* trigonal Zr2GeO6 (P321): r2SCAN formation energy -3.06 eV per atom